the gas-phase reaction CCl2 → CCl + Cl
functional: PBE0-D3(BJ)
d_reactant(C-Cl), leaving ligand: 1.708 Å
total Wiberg-Mayer bond order to the leaving ligand: 1.35
relaxed force constant of the breaking bond: 299 N/m
net Bader charge on the leaving group in the reactant: -0.15 e
ΔE_elec for dissociation into unrelaxed fragments: 338 kJ mol⁻¹